DFT results

r2SCAN+D3(BJ) predicts that Se (selenium) (P3221, No. 154) has a calculated direct band gap of 1.402 eV. As measured, Se (β, P21/c) has a band gap of 1.74 eV.
PBE0@PBE gives Cl8NbSb (Cmmm, No. 65) a calculated direct band gap of 2.661 eV.
LAK gives Ba3O9Ti2Zr (Cmm2, No. 35) (+1.6% isotropic strain within the (100) plane) a m_e* of 0.74 m0.
MACE-MPA-0 (machine-learned potential) gives Na6OS5 (P3, No. 143) (uniaxial [1-100] strain of +2%) a strain energy E_s of 0.989 meV/atom and a stress along the uniaxial loading direction (positive for tension) of 0.704 GPa.
DFT-PBEsol predicts that MoPt2Si3 (Pmc21, No. 26) has a DOS within ~0.4 eV of E_F of 0.211 states/eV per atom.
rVV10 gives NbO4Ta (Pmmm, No. 47) (uniaxial [010] strain of +0.5%) a DOS within ~0.4 eV of E_F of 0.416 states/eV per atom.
DFT-PBEsol gives GeO8SiSn2 (Pm, No. 6) (-1.5% isotropic strain within the (001) plane) a direction-averaged hole mass m_h (harmonic mean) of 1.784 m0, a strain energy E_s of 4.564 meV/atom and a mean biaxial stress (tension positive) of -4.485 GPa.
PET-OMat-S (machine-learned potential) predicts that Cs3SbAsBr9 (P3m1) has a wavenumber of the lowest-lying optical phonon at the Brillouin zone centre (negative if imaginary) of 13.37 1/cm.
SCAN predicts that TiBiFe2O6 (R3) has a DOS within ~0.2 eV of E_F of 0.698 states/eV per atom and a largest on-site spin moment of 3.806 μ_B.
PBE+D3(BJ) predicts that 2H-WSe2 (P63/mmc) (+1.5% biaxial strain in the (0001) plane) has a wavenumber of the lowest-lying optical phonon at the Brillouin zone centre (negative if imaginary) of 24.97 1/cm, a one-third of the trace of the high-frequency dielectric tensor of 13.19 and a long-wavelength index of refraction (isotropic average) of 3.632. Experimentally, unstrained WSe2 (P63/mmc) has a refractive index of 4.5.
PET-OMat-S (machine-learned potential) predicts that Ga2In3N6Sc (Cm, No. 8) has a compression modulus of 132 GPa.
DFT-r2SCAN gives Ag2As2CdHgS6 (P1, No. 1) a direction-averaged hole mass m_h (harmonic mean) of 1.074 m0.
vdW-DF-cx gives CoMo2 (Fmmm, No. 69) a wavenumber of the lowest-lying optical phonon at the Brillouin zone centre (negative if imaginary) of 127.5 1/cm.
PBE+D3(BJ) predicts that TiPtSe2Te2 (P3m1) (+1.5% biaxial strain in the (0001) plane) has a calculated bandgap energy of 0.00 eV.
MACE-MPA-0 (machine-learned potential) predicts that ReW3 (Immm, No. 71) (uniaxial [001] strain of +3%) has a strain energy E_s of 15.86 meV/atom and a stress along the uniaxial loading direction (positive for tension) of 10.51 GPa.
MEAM (force field) gives CoCu (P-6m2, No. 187) a compression modulus of 197 GPa.